Simulation summary

* PrRe2Al2C [P4/mmm, #123]: r2SCAN, with independent particles film's extinction coefficient k at 365 nm 2.37, film's refractive index n at 365 nm 2.76